Computed values

* WMg6O8 [Fm-3m, No. 225]: MACE-MPA-0 (machine-learned potential) (remark: without LO-TO splitting) maximum zone-center phonon frequency (no LO-TO splitting) 599 cm^-1